Q: What does rev-vdW-DF2 give for an ordered monolayer of the aminosilane C6H17NSi (O-H* + R-SiMe2(NMe2) → O-SiMe2R* + HNMe2, R = ethyl) on 4H-SiC(0001), with one OH on each top Si atom (2.04 molecules per nm², 1 per cell) (remark: on the hexagonally stacked one of this polytype's two terraces)?
A: The average number of bonds between adsorbate and surface, Nb is 1 per molecule and the adsorbate–surface Si–O bond length is 1.68 Å.

Q: What does r2SCAN+rVV10 give for an O atom (in C5MoO5; bonded to C, and to Ni of the surface; one of 2 alike) of reacted Mo(CO)6 (split into C5MoO5 (on Ni) and CO (on Ni)) on bare Ni(111) (coverage 1.20 per nm²) (remark: other products may be lower)?
A: The bonded O–C distance is 1.22 Å, the adsorbate–substrate bond distance d(O–Ni) is 2.07 Å and the height z (z = 0 at the top heavy atom of the adsorbate-free surface) is 2.1 Å.

Q: What does HISS give for a V_O carrying 2 extra H atoms near the Al2O3/Ge(001) heterointerface (0.4 Å into the amorphous Al2O3 from interface 1, the upper (001) face of Ge against Al2O3) (remark: one site in one model; a metastable level in HSE06; includes a wider rearrangement of the stack; its rebonding leaves an atom further out short of a bond; the same calculation in HSE06 missed its lab check)?
A: The trap energy ET − EV for the +2/+1 transition, referenced to the Ge valence band is 0.38 eV.

Q: What does DFT (r2SCAN) give for SiO2 [P41212] (α-cristobalite structure, in tension along [110], other stresses relaxed) (remark: the structure may change to another form before the highest stress; past the first instability in r2SCAN)?
A: The true stress in tension at 37.5% strain is 45.1 GPa, the true stress in tension at 40% strain is 49.3 GPa, the true stress in tension at 42.5% strain is 53.4 GPa, the true stress in tension at 45% strain is 57.3 GPa, the true stress in tension at 47.5% strain is 60.9 GPa and the true stress in tension at 50% strain is 64.3 GPa.

Q: What does PBE0-D3(BJ)//ωB97X-D3(BJ) give for an intermediate of the gas-phase ligand exchange Hf(N(CH3)2)4 + AlI3 → Hf(N(CH3)2)3I + Al(N(CH3)2)I2 (singlet, with both the old and the new bonds, off the path) (remark: not checked against measurements)?
A: The enthalpy relative to the separated reactants at 298 K is -195.4 kJ mol⁻¹.

Task: estimate the rev-vdW-DF2 result for HCOOH* dissociation to CHOH* + O* at the (100) surface of rhodium (remark: this method missed its lab check).
Answer: activation energy from the adsorbed reactant 0.85 eV and transition-state level on the energy profile, with the gas-phase reactant as zero 0.07 eV

Q: What does harmonic transition-state theory on rev-vdW-DF2 give for the reaction cyclo[C(CCH3)CHCHCHCH]* → cyclo[C(CCH2)CHCHCHCH]* + H* on Co/Si-terminated CoSi2(110) (remark: this method missed its lab check on barriers; the surface itself rearranges)?
A: The log10 of the forward rate constant in s⁻¹ at 200 °C is 4.1, the log10 of the forward rate constant in s⁻¹ at 300 °C is 5.5 and the log10 of the forward rate constant in s⁻¹ at 400 °C is 6.6.

Task: estimate the DFT (r2SCAN) result for polar orthorhombic (Pca21) Hf0.5Zr0.5O2 with Ca on 3.12% of the cation sites and W on 3.12% of the cation sites (stress-free, one quasi-random Hf15Zr15CaWO64 cell, uniform polarization reversal with the polar and spacer layers swapping roles) (remark: the same calculation in r2SCAN+rVV10 missed its lab check; real films switch at far lower fields).
Answer: intrinsic switching field from the maximum slope of the energy path, forward 10.6 MV/cm and intrinsic coercive field for backward switching, from the steepest slope of the energy path 8.8 MV/cm

Task: estimate the r2SCAN+rVV10 result for the reaction P-O + HBr → P-Br + H-O of one molecule with one P-O bond in phosphosilicate glass (PSG) with P:Si = 1:8 (Si32P4O74 model) (mean over 3 typical bonds) (remark: this method missed its lab check on reaction energies; the glass is a bond-switching model).
Answer: product-state energy with the free molecule plus empty glass as the zero of energy (negative = more stable) 0.98 eV

Q: What does ωB97X-D3(BJ) give for the gas-phase ligand exchange Mo(N(CH3)2)4 + AlH3 → MoH(N(CH3)2)3 + AlH2(N(CH3)2)?
A: The reacting Mo-N bond length in reactant 1 is 1.93 Å, the Mayer bond order in reactant 1 of the Mo–N bond involved in the reaction is 0.96, the first reactant's Hirshfeld charge on molybdenum is 0.64 e, the r(Al-H) for the reacting bond of reactant 2 is 1.59 Å, the Al–H Mayer bond order in the second reactant (reacting bond) is 0.95 and the aluminum partial charge in reactant 2 (Hirshfeld scheme) is 0.49 e.

Task: estimate the DFT (r2SCAN) result for the H_i–S_Mo defect pair in cubic Mo [Im-3m] (108-site supercell) (remark: not checked against measurements).
Answer: binding energy of the lowest-energy configuration found (positive = attractive) 0.461 eV

Task: estimate the DFT (r2SCAN) result for Sc substituting for Ti (Sc(Ti)) in cubic CTi [Fm-3m].
Answer: Bader charge on Sc 1.68 e, magnetic moment on the Sc atom 0 μ_B and nearest Sc–C separation 2.22 Å

Task: estimate the ωB97M-V/C-PCM//B3LYP-D4 result for the breaking of the silicon–silicon bond in SiF3-Si(SiH3)2GeH3 (a molecular model of SiGe) by the OH⁻ ion in water (3 further explicit waters, etchant at 1 mol/L, associative path) (remark: this method missed its lab check).
Answer: G(product complex) − G(separated reactants) at 25 °C -165.4 kJ mol⁻¹

Q: What does HSE06 on r2SCAN geometries give for a Ga atom (neighbours O at 1.87, 1.91 and 1.92 Å; H at 1.55 Å; nearest metal In at 3.01 Å; 1.55 Å from the defect) at an O vacancy with one H 2.3 Å away (charge -1; as H on metal; the missing O was bonded to 1 In and 2 Ga; the metals nearest to the vacant site are Ga at 1.7 Å, In at 1.7 Å, Ga at 2.2 Å, Zn at 3.2 Å and In at 3.2 Å) in amorphous In-Ga-Zn-O (In:Ga:Zn = 2:1:1) (remark: such values missed their lab check; a learned potential made the glass; it may ionize in a larger cell; metals trap two of the electrons, and in HSE06 such forms are almost never as stable as charge +1)?
A: The ⁷¹Ga NMR quadrupolar coupling parameter C_Q is -28.6 MHz and the quadrupolar asymmetry parameter ηQ is 0.52.

Task: estimate the BEEF-vdW on rev-vdW-DF2 geometries result for an ordered monolayer of the sulfonic acid C10H5F17O3S (R-SO3H → RSO3* + H*, R = 1H,1H,2H,2H-perfluorodecyl, H* on a surface anion) on bare rutile TiO2(110) (3.49 molecules per nm², 2 per cell) (remark: this kind of calculation missed its lab check; sensitive to the slab's thickness; such changes were mostly too negative).
Answer: Φ_coated − Φ_uncoated (step in E_vac at zero band bending) 1.24 eV

Task: estimate the DFT-LDA result for monoclinic (P21/c) Hf0.5Zr0.5O2 with Ba on 3.12% of the cation sites and compensating vacancies on 1.56% of the O sites (clamped to the polar phase's (001) plane at 0% biaxial strain, in its own lowest orientation, one quasi-random Zr16Hf15BaO63 cell) (remark: not checked against measurements).
Answer: energy relative to the polar orthorhombic Pca2_1 film -23.5 meV per formula unit

Task: estimate the r2SCAN ΔSCF on HSE06 geometries result for a C atom (bonded to 1 C at 1.52 Å and 3 Si at 1.95 Å; 1.5 Å from the defect's centre; 1.3 Å into the 4H-SiC from the interface at the Si face (0001) of 4H-SiC) at a regular C-C bond with added NH (charge +1; spin moment 1 μB; 0.1 Å into the 4H-SiC from the interface at the Si face (0001) of 4H-SiC) in a stack of 4H-SiC/SiO2 heterostructure formed on the polar faces (model no. 4) (remark: atoms' shifts narrowly missed their lab check; one small model of the interface; the mean of any spin-split line; a bond of the stack has broken; the named bond stays whole, and another breaks).
Answer: C 1s CLS vs. the mean BE inside defect-free 4H-SiC 1.73 eV

Task: estimate the BEEF-vdW on rev-vdW-DF2 geometries result for an ordered monolayer of the phosphonic acid C8H19O3P (R-PO(OH)2 → RPO3H* + ½ H2, R = octyl) on clean Pt(111) (remark: this kind of calculation missed its lab check; at one density or more, includes a rearrangement of the surface).
Answer: surface coverage that minimizes the energy per molecule (out of 3.75, 4.28 and 5) 3.75 molecules/nm²

Q: What does harmonic transition-state theory on RPBE//rev-vdW-DF2 give for Ta(CH3)3Cl2* dissociation into Ta(CH3)3Cl* and Cl* on Al-terminated Al3Ta(110) with 17.2 preadsorbed H atoms per nm² (1.4 nm² cell) (remark: the barrier may be too high, as the path starts above the reactants' lowest state; the surface itself rearranges; the layer rearranges into a higher form than its reference, and a lower one may exist; the search may have missed a lower arrangement of the layer; may include a further rebuilding of the surface; any barrier to entering the layer is left out; may be too fast, as any rise to the separated fragments isn't counted)?
A: The log10(reaction probability per collision from the gas) at 300 °C, site blocking by the layer ignored is -18.5.

Task: estimate the DFT (r2SCAN) result for Al on Si's site next to Al on Si's site in HfSiO4 [I41/amd] (charge 0).
Answer: net Bader charge of one oxygen atom located 1.5 Å from the centre of the defect -0.79 e, net Bader charge of one oxygen atom located 1.7 Å from the centre of the defect -0.80 e, mean QTAIM charge q(O) of 2 atoms 2.0 Å from the centre of the defect -1.44 e, net Bader charge of one oxygen atom located 2.2 Å from the centre of the defect -1.42 e, net Bader charge of one oxygen atom located 2.3 Å from the centre of the defect -1.44 e and net Bader charge of one hafnium atom located 2.8 Å from the centre of the defect 2.72 e

Task: estimate the PBEsol ΔSCF on r2SCAN+rVV10 geometries result for a surface Zn atom (bonded to 4 O; 1.3 Å below the adsorbate-free surface's top heavy atom; one of 2 alike) beside the adsorbed product of the step OH* + H2S → SH* + H2O on hydroxylated wurtzite ZnO(0001) surface with 5.6 OH per nm² in bridge sites (coverage 0.92 per nm²) (remark: its lab check passed, but had no case like this; the slab has an unscreened polarization field; the slab's own field lowers the top's lines by roughly 0.2 eV against the substrate's; its calibration, in a metal, may not carry over; the product may have lower forms).
Answer: Zn 2p3/2 core ionization energy (relative to the vacuum level of the surface with no adsorbate, calibrated using one experimental peak) 1024.63 eV

Task: estimate the r2SCAN on HSE06 geometries result for Sc on Hf's site next to Ti on Hf's site in monoclinic HfO2 [P21/c] (charge 0, spin 1/2, about C1 symmetry, nucleus: O with 3 Hf at 2.05 to 2.20 Å, 2.6 Å from the atom with the most spin) (remark: a lower, rearranged state exists).
Answer: ¹⁷O quadrupole coupling constant -2.13 MHz and spin-up minus spin-down electron count in the atom's Voronoi cell 0.108 electrons

Task: estimate the RPBE//rev-vdW-DF2 result for cyclo[CH(SiCl2)CHCHCHCH]* → cyclo[CH(SiCl)CHCHCHCH]* + Cl* on the Sc/Si-terminated ScSi(010) surface (axes c < a < b) (remark: not checked against measurements).
Answer: reaction energy with each species adsorbed separately -0.46 eV

Q: What does DFT (r2SCAN) give for a B interstitial defect (B(i)) in rhombohedral GaInO4Zn [R3m] (ordered model, charge +3)?
A: The nearest-neighbor B–O distance is 1.38 Å, the spring constant for stretching between boron and the closest oxygen atom is 24.9 eV/Å², the boron–oxygen separation for the 2nd to 3rd closest neighbouring oxygen atoms is 1.40 Å, the B–O stretching force constant for the 2nd to 3rd nearest O atoms is 20.8 eV/Å², the distance between B and its 2 nearest Zn neighbours is 2.42 Å and the harmonic boron–zinc stretch constant for the 2 closest zinc atoms is 4.8 eV/Å².